Task: estimate the r2SCAN meta-GGA result for Cs2AgAuTe2 (P-6m2) (+1% uniaxial strain along [0001]).
Answer: average volume per atom 38 A^3/atom

Task: estimate the HSE06 hybrid DFT result for tetragonal Cd1 Mg2 Te4 Zn1 (I4̄2m) (remark: without LO-TO splitting).
Answer: maximum zone-center phonon frequency (no LO-TO splitting) 263 cm^-1

Task: estimate the DFT (PBEsol) result for trigonal Ge1 Si1 (P3m1) ((0001) in-plane biaxial strain of +1.5%).
Answer: lowest optical phonon frequency at Γ (imaginary shown as negative) 56.49 cm^-1

Q: What does r2SCAN meta-GGA give for cubic vanadium (Pm3̄n)?
A: The DOS within ~0.2 eV of E_F is 1.146 states/eV per atom.

Task: estimate the PET-MAD-S 1.6 (machine-learned potential) result for monoclinic C1 Ge4 Si1 Sn2 (Cm).
Answer: bulk modulus K 76 GPa

Task: estimate the r2SCAN meta-GGA result for orthorhombic Ba4 Cu1 Pt2 Sb4 Zn1 (Imm2).
Answer: E_form -1.0 eV per atom

Task: estimate the DFT (PBEsol) result for trigonal Mg1 O2 Sr1 (P3₁21) (remark: without LO-TO splitting).
Answer: maximum zone-center phonon frequency (no LO-TO splitting) 640 cm^-1

Task: estimate the DFT (PBEsol) result for tetragonal Ag1 Au1 Cu2 Sn2 (I4mm) (under +1.8% shear between [110] and [001]).
Answer: DOS within ~0.2 eV of E_F 0.298 states/eV per atom, energy relative to the unstrained structure 0.380 meV atom⁻¹ and stress in shear 0.382 GPa

Task: estimate the DFT (PBEsol) result for monoclinic Al1 S2 Tl1 (C2/c) (remark: without LO-TO splitting).
Answer: maximum zone-center phonon frequency (no LO-TO splitting) 486 cm^-1

Q: What does HSE06 hybrid DFT give for rhombohedral Cr1 Mn3 Mo2 (R3̄m) ((0001) in-plane biaxial strain of -0.5%)?
A: The theoretical bandgap is 0.0 eV.

Experiment gives unstrained SnS2 (CdI2 type, berndtite, P-3m1) a band gap of 2.2 eV.
Task: estimate the r2SCAN meta-GGA result for rhombohedral tin disulfide (R3̄m) (using the ZrS₂ cell parameters).
Answer: theoretical bandgap 1.4 eV

Q: What does HISS give for orthorhombic Co1 La1 Si3 (Fmm2)?
A: The average volume per atom is 16 A^3/atom.

Q: What does WC give for orthorhombic lithium metatitanate (Cmmm)?
A: The theoretical E_g^dir is 2.944 eV.

Q: What does PET-MAD-S 1.6 (machine-learned potential) give for tetragonal In6 Ir1 (P4/mmm) ((110) in-plane biaxial strain of +1.5%)?
A: The lowest optical phonon frequency at Γ (imaginary shown as negative) is 16.42 cm^-1.

Q: What does PET-OMAD-S (machine-learned potential) give for Mg2AgAlSe4 (I-42m)?
A: The average volume per atom is 25 A^3/atom.

Task: estimate the PBEsol+DMFT result for cubic Cr1 Ta3 (Pm3̄n).
Answer: largest long-lived d-shell local moment in the paramagnetic state 1.297 Bohr magnetons, max. d-shell μ_inst 2.436 Bohr magnetons and quasiparticle mass enhancement factor m*/m_b 1.793